## Ba2Sc2O5 (Ima2)
HSE06 results
formation energy from the elements: -3.25 eV per atom

## β-brass (CuZn), spin-paired calculation
r²SCAN+rVV10 results
formation energy from the elements: -0.11 eV per atom
observed: CuZn (Pm-3m): formation enthalpy = -24.1 kJ/mol (ordered)

## Sr (Pm-3m), spin-paired calculation
r²SCAN+rVV10 results
formation energy from the elements: 0.05 eV per atom

## SrAg3Sb2 (P-3m1)
r2SCAN results
formation energy from the elements: -0.36 eV per atom